Benchmark for Hg2Nb2O7 (Fd-3m)

Band gap. Experiment gives 1.8 eV. Calculations give 0.54 eV with PBEsol, 1.85 eV with G0W0 from r²SCAN, 2.05 eV with HSE06, 1.87 eV with r²SCANh, 0.64 eV with PBE, 1.78 eV with G0W0 with spin-orbit coupling, 2.10 eV with DD-r²SCANH with spin-orbit coupling, 1.96 eV with an optimally tuned hybrid with spin-orbit coupling, 1.04 eV with r2SCAN, 1.04 eV with r²SCAN+rVV10, 2.09 eV with HSE06+D3(BJ)-ATM and 2.79 eV with QSGW with the vertex.